DFT results

SrMn2O4 (space group Pmmn) was studied in HSE, where its calculated direct band gap equals 3.57 eV. Within r2SCAN+rVV10, Nb4MoSe9S (space group R3m) is found to have a magnetic moment at the S site of 0.03 μ_B. TiNiPdCu (space group I-4m2) was studied in r²SCAN, where its ħω_p equals 4.26 eV, its Fermi velocity vF (rms) equals 4.56 ×10⁵ m/s, its ρ·λ equals 13.1 ×10⁻¹⁶ Ω m², its min. plasma freq. equals 3.87 eV, its largest principal plasma frequency equals 4.93 eV and its ρλ along the most favorable axis equals 9.61 ×10⁻¹⁶ Ω m². C28H46Ni (space group P-1) was studied in HSE, where its calculated direct band gap equals 4.25 eV. Chevrel-phase BaMo6S8 was studied in r²SCAN, where its mean Bader charge on barium atoms equals 1.54 e, its mean Bader charge on molybdenum atoms equals 1.03 e and its mean Bader charge on sulfur atoms equals -0.97 e. Tl2HgNpCl6 (space group R3) was studied in r2SCAN+rVV10, where its mean atomic volume equals 35.2 Å³ per atom. Within r²SCAN, Mg6NiAg2 (space group P-62m) is found to have an interband ε2 at 0.5 eV of 113, an interband ε2 at 0.75 eV of 65, an interband ε2 at 1 eV of 34, an interband ε2 at 1.25 eV of 23, an interband ε2 at 1.5 eV of 20 and an interband ε2 at 2 eV of 18. Zn2NiMn3O8 (space group C2/m) was studied in HSE, where its calculated energy gap equals 1.40 eV. C4H11BBrF4N (space group P2_1/m) was studied in r2SCAN+rVV10, where its bulk modulus K equals 17 GPa. Within r2SCAN+rVV10, Na3Bi2USe6 (space group C2/m) is found to have a calculated energy gap of 0.48 eV. Co3Ge (space group Cmcm) was studied in r²SCAN, where its shear modulus G equals 73.0 GPa, its elastic modulus equals 194 GPa, its negative ratio of transverse to axial strain equals 0.33, its theoretical density equals 9.17 g cm⁻³, its bulk modulus equals 187 GPa and its universal anisotropy equals 2.9. Within r2SCAN+rVV10, CsLuZnTe2Se (space group Cmcm) is found to have a mean Bader charge on cesium atoms of 0.79 e, a mean Bader charge on lutetium atoms of 1.85 e, a mean Bader charge on zinc atoms of 0.63 e, a mean Bader charge on tellurium atoms of -1.07 e and a mean Bader charge on selenium atoms of -1.14 e. Within r²SCAN, SrRuRhSi2 (space group I-4m2) (remark: metallic, and in good metals electrons carry most of the heat) is found to have an electronic heat conductivity λe at 300 K by the Wiedemann–Franz–Lorenz law of 33 W m-1 K-1, a Pugh's ratio B/G of 1.25, a longitudinal wave speed cL of 5.37 km/s, a transverse acoustic velocity of 3.34 km/s, a Debye-averaged speed of sound of 3.68 km/s, a TD of 417 K and an amorphous limit of the lattice thermal conductivity of 0.97 W m-1 K-1. Co4Ni (space group Immm) was studied in r²SCAN, where its single-crystal elastic constant C11 equals 380 GPa, its single-crystal elastic constant C12 equals 187 GPa, its single-crystal elastic constant C13 equals 57.4 GPa, its single-crystal elastic constant C22 equals 302 GPa, its single-crystal elastic constant C23 equals 180 GPa and its single-crystal elastic constant C33 equals 386 GPa. MgCu4Zn (space group F-43m) was studied in r²SCAN, where its electron occupation of the 3d subshell per copper atom equals 9.8, its centre of gravity of the occupied Cu 3d states with respect to the Fermi energy equals -3.19 eV, its electron occupation of the 3d subshell per zinc atom equals 10 and its centre of gravity of the occupied Zn 3d states with respect to the Fermi energy equals -7.50 eV. Within r²SCAN, Pt6GaAl (space group P4/mmm) is found to have a ħω_p of 4.41 eV, a Fermi velocity vF (rms) of 4.02 ×10⁵ m/s, a ρ·λ of 10.7 ×10⁻¹⁶ Ω m², a min. plasma freq. of 4.33 eV, a largest principal plasma frequency of 4.44 eV and a ρλ along the most favorable axis of 10.6 ×10⁻¹⁶ Ω m². Within r2SCAN+rVV10, C11H11AgN2O3S (space group P-1) is found to have a single-crystal elastic constant C24 of 0.2 GPa, a single-crystal elastic constant C25 of 2.0 GPa, a single-crystal elastic constant C26 of 2.2 GPa, a single-crystal elastic constant C34 of 0.9 GPa, a single-crystal elastic constant C35 of 1.6 GPa and a single-crystal elastic constant C36 of 1.1 GPa. Na5Fe3F14 (space group P2_1/c) was studied in r2SCAN+U, where its single-crystal elastic constant C46 equals -0.6 GPa. Within r²SCAN, Tl3PaV2S6 (space group C2/m) is found to have an energy above the ground-state hull of 1 meV/atom, a cohesive energy of 4.48 eV per atom, a theoretical density of 6.88 g cm⁻³ and a SOC-corrected formation energy of -1.138 eV per atom. Within r²SCAN, Ca2RuIr3Ga4 (space group P-4m2) is found to have an absorption cross section per unit volume of a small sphere in water from 400 to 700 nm of 17 μm²/μm³ and an absorption cross section per unit volume of a small sphere in water from 700 to 1350 nm of 4.5 μm²/μm³. C12H28Br12Cu6N4Pb (space group R-3) was studied in HSE, where its calculated energy gap equals 3.73 eV. Cs2GeI2Cl4 (space group I4/mmm) was studied in r2SCAN + spin-orbit coupling, where its hole-band spin splitting equals 0.00 meV, its k-linear spin-splitting coefficient of the valence band equals 0.00 eV Å, its conduction-band spin splitting Δc equals 0.00 meV and its CB spin-splitting coefficient α equals 0.00 eV Å. Within r²SCAN, ScRhPdSn (space group F-43m) is found to have a reflectivity (450 nm) of 40 %, a reflectivity (550 nm) of 37 %, a reflectivity (633 nm) of 41 % and a reflectivity (650 nm) of 45 %. Within r2SCAN shifted to the HSE06 gap, Rb2Ga2O(OH)6 (space group Aea2) is found to have a refractive index along the a axis at 589 nm of 1.57, a RI at 589 nm (along b) of 1.58 and an index of refraction along c at a wavelength of 589 nm of 1.57.